Simulation summary

Calculations on NbCaF6 (R-3m, no. 166) (temperature: 800) with PET-OMat, by classical dynamics yield a mean linear thermal expansion coefficient from 300 to 800 K by molecular dynamics with a universal interatomic potential of -1.7 ×10⁻⁶ K⁻¹.